Calculated properties

r2SCAN+U gives monoclinic V(SeO₃)₂ (P2₁/c, monoclinic) a site moments (V) of 0.81 μB.
DFT-r2SCAN gives rhombohedral V₁₂Co (R3̄m, rhombohedral) a site moments (Co) of 0.76 μB.
DFT-r2SCAN predicts that orthorhombic Sr₂VS₄ (Pnma, orthorhombic) has a site moments (V) of 0.87 μB.
DFT-r2SCAN gives triclinic NpCoGe (P1̄, triclinic) a site moments (Np) of 3.59 μB, a site moments (Co) of -1.44 μB and a site moments (Ge) of -0.07 μB.
DFT-r2SCAN predicts that Sr2PtCmO6 (P21/c) has a site moments (Pt) of -0.16 μB and a site moments (Cm) of 5.93 μB.
r2SCAN+U gives Sr3Fe2NbO9 (P-3m1) a site moments (Fe) of 3.77 μB and a site moments (Nb) of 0.03 μB.
DFT-r2SCAN gives monoclinic Eu₃U₂O₁₀ (C2/m, monoclinic) a site moments (U) of 0.23 μB.
DFT-r2SCAN gives AmCmZr2O7 (Imma) a site moments (Am) of -5.40 μB and a site moments (Cm) of 6.38 μB.
DFT-r2SCAN gives tetragonal Ti₂CoIr (P4/mmm, tetragonal) a site moments (Ti) of 0.06 μB, a site moments (Co) of 1.66 μB and a site moments (Ir) of 0.09 μB.
DFT-r2SCAN predicts that tetragonal Mg₂FeIr₅Si₂ (P4/mbm, tetragonal) has a site moments (Fe) of 3.41 μB.
DFT-r2SCAN gives orthorhombic Sc₅As₂P₂ (Cmce, orthorhombic) a site moments (As) of -0.03 μB.
r2SCAN+U+rVV10 gives monoclinic RbCoRhCl₆ (C2, monoclinic) a site moments (Co) of 2.67 μB.
DFT-r2SCAN predicts that tetragonal FeNi₃Pt₄ (I4/mmm, tetragonal) has a site moments (Fe) of 3.44 μB and a site moments (Pt) of 0.42 μB.
DFT-r2SCAN predicts that cubic Ti₃AuN (Pm3̄m, cubic) has a site moments (Ti) of 0.25 μB, a site moments (Au) of 0.03 μB and a site moments (N) of -0.03 μB.
DFT-r2SCAN predicts that monoclinic YbCuW₂O₈ (P2/c, monoclinic) has a site moments (Yb) of 0.68 μB and a site moments (Cu) of 0.27 μB.
DFT-r2SCAN predicts that orthorhombic TaCoNiRh (Pmmm, orthorhombic) has a site moments (Ta) of -0.20 μB, a site moments (Co) of 1.01 μB, a site moments (Ni) of 0.20 μB and a site moments (Rh) of 0.12 μB.
r2SCAN+U predicts that RbCeF4 (Pnma) has a site moments (Ce) of 0.94 μB.
r2SCAN+U gives rhombohedral CaNiTi(PO₄)₃ (R3c, rhombohedral) a site moments (Ni) of 1.39 μB.
r2SCAN+U gives monoclinic Ba₂CaCuMn₂F₁₄ (C2/c, monoclinic) a site moments (Cu) of -0.76 μB and a site moments (Mn) of 3.25 μB.
r2SCAN+U gives rhombohedral CdPuF₆ (R3̄m, rhombohedral) a site moments (Pu) of 3.51 μB.
DFT-r2SCAN gives tetragonal Ta₂Ni₉Cu (P4/mmm, tetragonal) a site moments (Cu) of 0.05 μB.
r2SCAN+U+rVV10 gives monoclinic CuAmBr₆ (C2/m, monoclinic) a site moments (Cu) of -0.48 μB and a site moments (Am) of 5.45 μB.
DFT-r2SCAN gives CaFe3Al9 (C2/m) a site moments (Ca) of -0.04 μB.
r2SCAN+rVV10 gives monoclinic ZrTi₂Te₄ (C2/m, monoclinic) a site moments (Zr) of -0.17 μB and a site moments (Ti) of 0.80 μB.